TiCeF$_{6}$ [Immm, no. 71] by r2SCAN+U => ΔE$_{hull}$ 80 meV atom⁻¹, density ρ 3.19 g/cm^3